DFT results

monoclinic ordered Cd₀.₅Hg₀.₅Se (010) (Cm), 10.8 Å film
functional: r2SCAN+D3(BJ)-ATM+SOC
remark: doubtful: it includes the strain energy of another functional's geometry
surface energy γ: 0.37 J m-2

monoclinic CdGaInSe₂Te₂ (C2)
functional: B3LYP
calculated bandgap: 2.08 eV